We ran dielectric-dependent range-separated hybrid r2SCAN on Zr-substitutional W in freestanding ML 1T-ZrS2 (remark: such values missed their lab check) and found that its (2+/+) level relative to the valence band maximum is 0.88 eV, its (2+/+) level's depth below the conduction band minimum is 1.98 eV, its vacuum-referenced (+2/+1) charge transition level is -6.63 eV, its (+/0) level relative to the valence band maximum is 1.31 eV, its (+/0) level's depth below the conduction band minimum is 1.54 eV and its vacuum-referenced (+1/0) charge transition level is -6.19 eV.
We ran RPBE-D3//r2SCAN+rVV10 on SiMe3(NMe2) adsorbed on Si(111), with one H on each top Si atom (molecular adsorption, coverage 0.87 nm⁻²) (remark: not checked against measurements) and found that its adsorption energy E_ads (negative = exothermic) is -0.40 eV.
When the splitting of the silicon model compound SiH2(OH)-Si(SiH3)3 at the Si-Si bond by the OH⁻ anion in water (3 additional explicit water molecules, 1 M etchant, associative mechanism) is calculated with LC-ωPBE-D3(BJ)/SMD//B3LYP-D4 (remark: this method missed its lab check; in ωB97M-V/SMD it lies below a neighboring minimum, so is no barrier from that side), the Gibbs free energy of TS2 (Si–Si bond cleavage) relative to the separated reactants at 25 °C is 15.7 kJ mol⁻¹.
When an H atom (neighbours In at 1.85 Å (which has 4 O), Zn at 1.98 Å (4 O); nearest O at 2.62 and 2.64 Å) at an O vacancy holding one H (charge +1; as H on metal; the missing O was bonded to 1 In, 1 Ga and 2 Zn; nearest metals Zn at 1.6 Å, In at 2.0 Å, Ga at 2.5 Å, Zn at 3.1 Å and Zn at 3.3 Å) in amorphous mixed oxide of indium, gallium and zinc in the atomic proportions 1:1:2 is calculated with HSE06 on r2SCAN geometries (remark: such values missed their lab check, which had only other elements; a learned potential made the glass; includes a lasting rearrangement of the glass), the ²H quadrupole coupling constant C_Q is 0.034 MHz and the asymmetry parameter η of the electric field gradient tensor is 0.59.
We ran HSE on N_O in W(110)/m-HfO2(010)/W(110) (O excess of 5.6 nm⁻²) (at interface 1, 1.7 Å away from the last atomic plane of the electrode, bonded to 2×Hf and 2×W, 9.4×10¹³ cm⁻²) (remark: one site in one model; only its sign was checked against measurements) and found that its electron injection barrier shift (positive = EWF increase) is 0.10 eV.
When an In atom (neighbours O at 2.09, 2.14, 2.17, 2.20 and 2.39 Å; nearest metal Ga at 3.08 Å; 3.12 Å from the defect) at interstitial H (charge +1; as a hydroxyl; nearest metals Ga at 2.5 Å, Ga at 2.5 Å, In at 2.6 Å, Ga at 2.7 Å and In at 3.1 Å) in amorphous mixed oxide of indium, gallium and zinc in the atomic proportions 2:2:1 is calculated with r²SCAN (remark: not checked against measurements; a learned potential made the glass; without the cell's charged background, about 0.2 eV higher per unit of positive charge; with the core hole its sign may differ), the initial-state In 1s core-level shift (CLS) from the mean In binding energy in the defect-free film is 0.81 eV and the initial-state chemical shift of the In 1s XPS binding energy from the same atom's defect-free value is 0.35 eV.
When C-site N in 3C-SiC is calculated with HSE (remark: a further charge may be stable; this method missed its lab check), the maximum stable charge state is 1 e and the minimum stable charge state is 0.00 e.
We ran a mean-field microkinetic model on rev-vdW-DF2 (worse than guessing on published processes) on Ru-on-Ru(0001) thermal ALD (Ru(CH2CHCH2)2(cod) → O2) (doses: 10 Pa for 2 s then 100 Pa for 10 s, with 5 s purges, cod: 1,5-cyclooctadiene) (remark: this model missed its lab check; the model has no sink for the precursor's carbon, so any that stays limits growth; rests on which adsorbates are assumed to crowd each other; the precursor may go on decomposing, so the real window may end far lower; the film may be impure; near this end, the cycles swing, perhaps falsely, and their mean is taken) and found that its bottom of the ALD process temperature window, scan of 50–400 °C is 375 °C.